Calculated properties

## AsRhTe (P213)
r²SCAN+D3(BJ)-ATM results
remark: doubtful
ε(0): 26.5

## ClSeV (C2/m)
rVV10 results
remark: doubtful
lattice parameter along the a axis: 13.03 Å
β (conventional cell): 105.9 °

## MgNiSc2 (P4/mmm)
r²SCAN results
DOS within ~0.2 eV of E_F: 0.711 states/eV per atom
average v_F: 3.698 10⁵ m/s
orientationally averaged unscreened plasma frequency: 4.358 eV
basal-plane Drude plasma energy ħω_p: 4.635 eV
Drude ħω_p (c-axis component): 3.745 eV
orientationally averaged ρλ figure of merit: 11.90 10⁻¹⁶ Ω m²

## MgCdZn2S4 (I-42m), +1.5% uniaxial strain along [110]
GGA-PBEsol results
energy difference ΔE with respect to the unstrained lattice: 1.035 meV/atom
axial stress under uniaxial loading (tensile positive): 1.034 GPa

## InSe (C2/m), +1.5% biaxial (100) strain at constant perpendicular cell length
DSH results
computed E_g^dir: 2.317 eV
expt.: unstrained InSe (rhombohedral, R3m): smallest direct gap = 1.35 eV

## GaK2O4Sc (P2/m)
MACE-MPA-0 (machine-learned potential) results
atomic volume: 13.4 A^3/atom

## Zr6Al3CN2 (C2/m)
r²SCAN+D3(BJ) results
computed energy gap: 0.00 eV

## KAgO2 (C2/c), +1.5% biaxial strain in the (001) plane
AM05 results
energy difference ΔE with respect to the unstrained lattice: 1.265 meV/atom
direction-averaged in-plane stress σ_ip (positive for tension): 0.647 GPa